Calculations on tetragonal Ni2V5Ta in P-4m2 with DFT-HSE06 (remark: doubtful: it includes the strain energy of another functional's geometry) yield an energy of mixing from Ta3Ni and V3Ni in the Pm-3n structure of 29.26 meV/atom.